Simulation summary

Task: estimate the r2SCAN+rVV10 result for the reaction P=O + H2 → P(H)-OH of one molecule with one P=O bond in BPSG with an atomic ratio B:P:Si = 3:2:14 (modeled as Si28B6P4O75) (at one 1.45 Å bond picked as typical, with the attacked P bonded to O at 1.45, O at 1.57, O at 1.57 and O at 1.58 Å, and the double bond's O to 1 P, with the molecule beside it, before it reacts) (remark: the glass is a bond-switching model).
Answer: atoms-in-molecules (AIM) charge on the P undergoing attack 3.77 e, Bader atomic charge of O in the double bond -1.46 e, q_Bader(attacking H of the molecule) -0.04 e and AIM charge on the hydrogen atom being transferred 0.04 e

Task: estimate the r2SCAN+rVV10 result for the reaction P-O + H2S → P-SH + H-O of one molecule with one P-O bond in glassy phosphosilicate network of composition Si32P4O74 with 0.125 P atoms per Si (at one 1.59 Å bond picked for a low transition state and for a low product, with the attacked P bonded to 4 O, and the leaving O to 1 P and 1 Si at an angle of 136° to the bond, with the molecule beside it, before it reacts) (remark: the glass is a bond-switching model).
Answer: atoms-in-molecules (AIM) charge on the P undergoing attack 3.76 e, atoms-in-molecules (AIM) net charge of the leaving oxygen -1.60 e, atoms-in-molecules (AIM) net charge of the molecule's sulfur 0.05 e and AIM charge on the hydrogen atom being transferred 0.00 e